We ran r²SCAN+rVV10 on the etch step *GaF2 + F2(g) → *GaF2-F + F (on 1 P), where F is shared with Ga (F2 splitting its F-F bond; once the site has reacted with 2 F2) on clean GaP(110) (in-plane cell area of 1.25 nm²) (remark: the molecule first splits at other atoms; the saddle covers only a later part of the step; charges from the smooth valence density) and found that its total Bader charge of the atoms that came from the gas (at the transition state) is -1.54 e.
We ran r²SCAN+rVV10 on a zero-bias junction of FE HfO2(001) (Pca2_1) with Ti-terminated TiN(111) on both sides (8 cation planes thick, rock-salt TiN strained to fit the film, abrupt single-domain model, polarization counted from cubic fluorite, with 1 O added for each outermost cation at its top interface, polarized away from the top interface, planes counted from the interface that the polarization points away from) (remark: not checked against measurements) and found that its density of states at the Fermi level in cation plane 7 is 0.018 per eV per cation and its density of states at the Fermi level in cation plane 8 is 0.32 per eV per cation.